DFT results

[r²SCAN] Ta3AsP2 in No. 44 (remark: doubtful: it includes the strain energy of another functional's geometry): formation energy = -0.87 eV/atom